First-principles data

Ti2CAs (P63/mmc)
functional: r2SCAN
B0: 182 GPa

Cu₃SiTe₄ (I-42m)
functional: r2SCAN
B0: 60 GPa

PtHg₃Ag₈Ge₄Te₈S₈ (C2)
functional: r2SCAN
B0: 46 GPa

GaPtSr₂ (R3m)
functional: r²SCAN+rVV10
B0: 27 GPa

Sn₃Y₁₀Sb₃ (P-62m)
functional: r²SCAN+rVV10
B0: 70 GPa

Ru₃W (P6₃/mmc)
functional: r2SCAN
B0: 335 GPa

Ti3SnN2 (P63/mmc)
functional: r2SCAN
B0: 182 GPa

NaNi2Se2 (P-3m1)
functional: r2SCAN
B0: 31 GPa

MoMg₃N₄ (Pmn2₁)
functional: r2SCAN
B0: 128 GPa

Al₅Ti₃ (Pmmm)
functional: r2SCAN
B0: 118 GPa

Sn₃Au₂Ca (C2/m)
functional: r2SCAN
B0: 60 GPa

antifluorite Na2S (Fm-3m)
functional: r²SCAN+rVV10
B0: 32 GPa
experiment: bulk modulus = 49.4 GPa (antifluorite, isothermal, literature value used as model input)